DFT results

At the HSE06 level, GeSi7 in P63mc shows a calculated band gap Eg of 0.77 eV.